Computed values

Ag3AsSe4 (No. 215), (111) biaxial strain, ε = -2.4% by PET-OMAD-S (machine-learned potential) (remark: without LO-TO splitting) -> top zone-centre optical mode 236 cm-1
CuYGe (P63mc), on the lattice of CuYSn by DFT-r2SCAN (remark: without LO-TO splitting) -> top zone-centre optical mode 186 cm-1